DFT results

BN (F-43m), C on B's site next to C on B's site, charge -1, spin 1/2, about C1 symmetry, nucleus: B with 4 N at 1.55 to 1.61 Å, 2.65 Å from the atom with the most spin | r2SCAN on HSE06 geometries (remark: this charge is never the stable one; in a test radical the isotropic part was over 25% off the all-electron value) | isotropic ¹¹B hyperfine coupling constant: 21.0 MHz | ¹¹B anisotropic hyperfine constant b (A∥ = a + 2b): 2.05 MHz